Computed values

gas-phase reaction MoO2Br2 + cyclo[OSiH2OSiH2OSiH2] → MoO2(OSiH2OSiH2OSiH2Br)Br, second reactant: a molecular model of a siloxane ring of three Si; surface modeled: silica
functional: ωB97X-D3(BJ)
activation entropy at 298 K and 1 bar (from separated reactants, singlet path): -180.7 J/(mol K)
zero-point contribution to the activation enthalpy (from separated reactants, singlet path): 2.6 kJ/mol

gas-phase ion-pair formation e⁻ + AlH2(nPr) → AlH2⁻ + nPr⁺ (rearranged) + e⁻
functional: B2GP-PLYP-D3(BJ)//ωB97X-D3(BJ)
remark: not checked against measurements
thermochemical threshold energy at 0 K: 9.47 eV

hydrogen-passivated Si(111) surface with one H per outermost Si atom, N atom (in C9H24HfN3; bonded to 2 C and Hf; one of 3 alike) of the adsorbed product of the step Si-H* + Hf(NEtMe)4 → Si-Hf(NEtMe)3* + HNEtMe, adsorption density 0.87 nm⁻²
functional: r2SCAN+rVV10
remark: the product may have lower forms
bond length N-C: 1.45 Å
bond length N-Hf: 2.01 Å
height above the adsorbate-free surface's top heavy atom: 3.8 Å

a-In2O3, O atom (of a hydroxyl; neighbours In at 2.27 Å (which has 6 O), In at 2.33 Å (6 O); H at 0.978 Å; 0.98 Å from the defect) at interstitial H (charge +1; as a hydroxyl; nearest metals In at 2.6 Å, In at 2.8 Å, In at 2.9 Å, In at 3.2 Å and In at 3.3 Å)
functional: r2SCAN
remark: not checked against measurements; a learned potential made the glass; without the cell's charged background, about 0.2 eV higher per unit of positive charge; with the core hole its sign may differ
initial-state O 1s binding-energy shift (relative to its element's mean in the defect-free film): 0.83 eV
initial-state O 1s binding-energy shift (relative to the same atom without the defect): 1.28 eV

reduced-density amorphous InGaZnO4 (ρ = 5.24 g cm⁻³), In atom (bonded to 6 O; 2.78 Å from the defect) at interstitial H (charge +1; as a hydroxyl; nearest metals Zn at 2.5 Å, Zn at 2.5 Å, In at 2.8 Å, In at 2.8 Å and Ga at 2.9 Å)
functional: HSE06 on r2SCAN geometries
remark: such values missed their lab check, which had only other elements; a learned potential made the glass; includes a lasting rearrangement of the glass
quadrupole coupling C_Q of ¹¹⁵In: -319 MHz

the reaction Al(C2H5)3* → Al(C2H5)2* + C2H5* on Al/Ni-terminated NiAl(110) precovered with 4.3 CO per nm², 0.94 nm² cell
functional: harmonic transition-state theory on rev-vdW-DF2
remark: this method missed its lab check on clean surfaces' barriers; it may split as it lands; may be too fast, as any rise to the separated fragments isn't counted
log10 of the forward rate constant in s⁻¹ (200 °C): 12.1
log10 of the forward rate constant in s⁻¹ (300 °C): 12.3
log10 of the forward rate constant in s⁻¹ (400 °C): 12.5

EI fragmentation Ru(CO)3(PF3) + e⁻ → [PF3]⁺ + Ru(CO)3 + 2e⁻ (gas phase)
functional: B2GP-PLYP-D3(BJ)//ωB97X-D3(BJ)
remark: not checked against measurements
thermochemical threshold energy at 0 K: 13.07 eV

monoclinic HfO2 [P21/c], interstitial N
functional: r2SCAN with HSE06 band edges
remark: a lower state may be missing; a charge may not be stable
zero phonon line (electron capture at charge 0): 3.18 eV
relaxation energy (electron capture at charge 0): 1.57 eV
emission width at 300 K (electron capture at charge 0): 0.80 eV

rutile titanium dioxide, W dopant on a Ti site (W_Ti), charge +1, spin 1/2, about D2h symmetry, nucleus: O with 3 Ti at 1.94 to 1.97 Å, 4.62 Å from the atom with the most spin, mean of 4 alike
functional: HSE06
isotropic ¹⁷O hyperfine coupling a: -0.49 MHz
axial ¹⁷O hyperfine coupling b (A∥ = a + 2b): -0.42 MHz
net spin on the atom (in its Voronoi cell): 0.001 electrons

an isolated pair of neutral Mg and Ru atoms, lowest electronic state found, the interaction energy over the bare nuclei's repulsion
functional: scalar-relativistic r2SCAN
remark: not checked against measurements
screening function (1.8 Å apart): 0.000493
screening function (2 Å apart): 6.06e-05
screening function (2.2 Å apart): -0.000139
screening function (2.4 Å apart): -0.000293

the gas-phase dissociation Hf(NMe2)(OH)3 → Hf(OH)3 + NMe2
functional: ωB97M-V//ωB97X-D3(BJ)
remark: not checked against measurements
bond dissociation energy at 0 K: 3.97 eV

MgO [Fm-3m], in shear on (001) along [100], other stresses relaxed
functional: r2SCAN
lowest phonon frequency (over a small supercell's wavevectors without the translations, negative if imaginary, at 21% shear strain): 3.83 THz